With PBEsol, we obtain for In3GaTe2S2 [Pm] a mean separation ⟨d⟩ between tellurium and its 3 closest neighbors of 2.787 Å.